{"formula": "Ca2HfN4V", "sg": "P2/m", "xc": "DFT (PBEsol)", "Debye temperature from elastic constants [K]": 676.0}